Simulation summary

## FePd₈Cu₂ (space group C2/m, no. 12), +1% biaxial strain in the (001) plane
HSE06 hybrid DFT results
net spin moment: 0.5 μB/atom

## NiAu (space group Pm3̄m, no. 221), on the lattice of PdAu
BEEF-vdW results
remark: doubtful
net spin moment: 0.2 μB/atom

## AgMnTiSe₄ (space group C2/m, no. 12), on the lattice of AgMnTiS4
HSE06 hybrid DFT results
net spin moment: 0.0 μB/atom

## Zn2CrS4 (space group Aem2)
r²SCAN+rVV10 results
net spin moment: 0.3 μB/atom

## Hf₂Mn₂N (space group Cmmm, no. 65)
DFT (PBEsol) results
net spin moment: 0.6 μB/atom

## Li₅IrO₄ (space group C2/m, no. 12)
TM results
net spin moment: 0.2 μB/atom

## Fe₅Pt₄Ni (space group P4/mmm, no. 123), +0.75% uniaxial strain along [001]
r2SCAN meta-GGA results
net spin moment: 1.8 μB/atom

## Hf2Mn3Co (space group R-3m)
DFT (PBEsol) results
net spin moment: 0.3 μB/atom

## Fe4Co4SiGe3 (space group Cm)
HSE06 hybrid DFT results
net spin moment: 1.3 μB/atom

## MnPtCu₂ (space group P4/mmm, no. 123)
DFT (PBEsol) results
net spin moment: 1.1 μB/atom

## Ti3WRu3Co (space group P4mm)
DFT-LDA results
net spin moment: 0.0 μB/atom

## Na₂MoF₆ (space group P3̄1m, no. 162), +0.75% biaxial strain in the (10-10) plane
DFT (PBEsol) results
net spin moment: 0.2 μB/atom